DFT results

Ba2BiTeO6 (Fm-3m); DFT-r2SCAN; CIE L*: 53; a* coordinate in CIELAB color space: -8; CIELAB b*: 3; CIELAB chroma: 9
MgAg2Au2 (C2/m); DFT-r2SCAN; maximum ρλ over the transport axes: 10.5 ×10⁻¹⁶ Ω m²